First-principles data

When a surface O atom (bonded to Hf, and to Hf of the adsorbate; 0.6 Å above the adsorbate-free surface's top heavy atom) beside the adsorbed product of the step Hf(NMe2)3* → Hf(NMe2)2* + NMe2* (earlier: Hf(NMe2)4 dissociates at its bond to NMe2) on bare (1̄11) surface of monoclinic HfO₂ (areal coverage of 0.76 per square nanometer) is calculated with r2SCAN+rVV10 (remark: the product may have lower forms), the O–Hf bond length is 2.07 angstrom and the distance from surface O to the bonded Hf atom of the adsorbate is 1.92 angstrom.